Cr$_2$NiSi$_3$Ta$_3$ in Amm2 | r2SCAN with spin-orbit coupling | mean spin splitting at the Fermi level in r2SCAN 41 meV
GeI$_2$Y$_2$ in R$\bar{3}$m | r2SCAN+rVV10 | net moment 0.0 μB per atom
Ru2AlGe in Fm-3m | r2SCAN | net moment 0.0 μB per atom
Li$_6$SbSi in P4/mmm | r2SCAN | net moment 0.0 μB per atom
InTeI in Cmc21 | r2SCAN | mean electron mass 0.23 electron masses
thallium fluoride (TlF) in P4/nmm | the Bethe-Salpeter equation (on r2SCAN's bands) | binding energy of the lowest singlet exciton by the Bethe-Salpeter equation 0.273 eV | height of the first bright exciton above the lowest singlet 0.000 meV | total oscillator strength of the first bright exciton 6.07 per nm³ | best-polarised oscillator strength of the first bright exciton 9.1 per nm³
Bi$_2$Li$_3$S$_4$Se$_2$Y in C2/m | r2SCAN+D4 | calculated band gap 2.1 eV
Sr3RhPt2 in P63/mcm | r2SCAN+rVV10, from the Fermi surface | mean plasma frequency 3.67 eV
rubidium cyanate (RbOCN) in Cm | r2SCAN+rVV10 | volume 18 Å³ per atom
P$_4$SrZn$_2$ in I4/mmm | the learned potential PET-MAD, at its own relaxed structure and not DFT's | volume in a learned potential, at its own relaxed structure 20.69 Å³ per atom | formation energy in a learned potential, at its own relaxed structures -0.322 eV per atom | energy above rivals in a learned potential, at its own relaxed structures 341 meV per atom
ordered Na$_{0.5}$Li$_{0.5}$YO$_2$ in C2 | r2SCAN | calculated band gap 5.0 eV
AgPbSr in P$\bar{6}$m2 | r2SCAN | energy of formation -0.5 eV per atom
CsI$_4$Sb in Cmcm | r2SCAN | hole mass in the heaviest direction 19.385 mₑ | holes' distance to the next band at their edge 0.45 eV
LiNbTe$_2$ in P6$_3$/mmc | PET-OMAD, quasi-harmonic to first order (on a structure that the potential relaxed and DFT didn't) | mean linear thermal expansion at 300 K by a learned potential 9.6 10⁻⁶/K | mean linear thermal expansion from 300 to 1000 K by a learned potential 10.5 10⁻⁶/K | mean Grüneisen parameter at 300 K by a learned potential 0.87 | thermal expansion along a at 300 K by a learned potential 9.5 10⁻⁶/K | thermal expansion along b at 300 K by a learned potential 9.5 10⁻⁶/K | thermal expansion along c at 300 K by a learned potential 9.9 10⁻⁶/K
LuRuH in P4/mmm | PBEsol with the coupling to phonons | Sommerfeld coefficient γ 3.11 mJ/(mol K²)
strontium chlorate (Sr(ClO$_3$)$_2$) in Fdd2 | r2SCAN+rVV10 (remark: without LO-TO splitting) | top optical phonon 1038 cm⁻¹
NaSrAg2P2 in P-3m1 | PBEsol | resistivity at 300 K of a square wire 8 nm wide 25.3 μΩ cm
Br$_2$I$_2$Sn$_3$Te in P$\bar{3}$m1 | HSE06 | calculated least direct gap 1.54 eV
Ge$_2$O$_7$SrZn$_2$ in Cmcm | r2SCAN | calculated least direct gap 3.38 eV
NiOZr$_3$ in Cmcm | r2SCAN, from the optical spectrum | plasma energy of the free electrons 3.29 eV
WMoO6 in Pc | r2SCAN+rVV10 | static permittivity 48
B$_4$Mn$_3$ in Immm, double counting: fixed, kelvin: 600 | PBEsol+DMFT at 600 K with a fixed double counting | magnetic ions' share of the states at the poorer edge of the gap by DMFT, taken as 0 if there is no gap or a wide band sets it 0.0 %
Cl$_2$RuY$_2$ in R$\bar{3}$m | r2SCAN+rVV10 | states at Fermi level 0.473 per eV per atom
C$_4$CsO$_4$Tl in Cm | PBE0 | band gap by PBE0 4.38 eV
F$_4$LuRb in Pnma | r2SCAN | calculated band gap 6.3 eV
Hf$_2$Ir$_3$NZr$_3$ in P6$_3$/mcm | r2SCAN, quasi-harmonic to first order | mean linear thermal expansion at 300 K by r2SCAN 9.5 10⁻⁶/K | mean linear thermal expansion from 300 to 1000 K by r2SCAN 10.0 10⁻⁶/K | mean Grüneisen parameter at 300 K by r2SCAN 2.40 | thermal pressure coefficient at 300 K by r2SCAN 5.55 MPa/K
AsLiSiZr in P4/nmm | PBEsol | phonon-limited resistivity at 300 K along the best direction 12.61 μΩ cm | ratio of the highest to the lowest resistivity by direction 5.29 | phonon-limited resistivity at 77 K by Ziman's formula 1.51 μΩ cm | rise of the phonon-limited resistivity with temperature at 300 K 0.409 % per K | Drude lifetime of the electrons at 300 K 24.2 fs | plasma energy in PBEsol 3.42 eV
Mg2CdIn in P4/mmm | r2SCAN | phonon-limited resistivity at 300 K along the best direction in r2SCAN 5.65 μΩ cm | ratio of the highest to the lowest resistivity by direction in r2SCAN 1.02 | phonon-limited resistivity at 77 K by Ziman's formula in r2SCAN 1.13 μΩ cm | rise of the phonon-limited resistivity with temperature at 300 K in r2SCAN 0.349 % per K | Drude lifetime of the electrons at 300 K in r2SCAN 11.0 fs | plasma energy in r2SCAN 8.80 eV
CuHfScZn in F$\bar{4}$3m | PBEsol | calculated band gap 0.0 eV
InN$_3$Sc$_2$Ti$_2$ in P3m1 | phonons alone in PBEsol, at 300 K | mean free path of electrons at 300 K 3.7 nm
CaSnS2 in Pm | r2SCAN+rVV10 | volume 24 Å³ per atom
zinc tetracyanonickelate (ZnNi(CN)$_4$) in P4$_2$/mcm | r2SCAN | density 2.13 g/cm³ | energy above competing phases 239 meV/atom | cohesive energy 5.41 eV/atom